First-principles data

[rev-vdW-DF2] a-SiO₂ with 4.1 surface OH sites per nm², band of the wag of CH2 bonded to C and N (mixed with the umbrella of CH3 bonded to C; twist of CH2 bonded to C and N; one mode per cell) at the reacting site after the step O-H* + (O)2Hf(NEtMe)2* → (O)3Hf(NEtMe)* + HNEtMe (earlier: Hf(NEtMe)4 binds at O-H and loses NEtMe as HNEtMe, then the grafted group loses NEtMe as HNEtMe to another O-H), cell area 1.5 nm² (remark: not checked against measurements; one small patch, and a learned potential made the glass; the product may have lower forms): infrared intensity (per cell, field normal to the surface) = 13 km/mol
[PBEsol] a-InGaZnO₄ with 6.9 surface OH sites per nm², band of the bend of OH bonded to two Zn (the lower in wavenumber of 2 such; one mode per cell) at the reacting site after the step O-H* + O-AlCl2* → (O)2AlCl* + HCl (earlier: AlCl3 monomer binds at O-H and loses Cl as HCl), cell area 1.2 nm² (remark: not checked against measurements; one small patch, and a learned potential made the glass; other bonds also changed, which the equation doesn't show; the product may have lower forms; rough, from few k-points): infrared intensity (per cell, summed over both in-plane directions) = 220 km/mol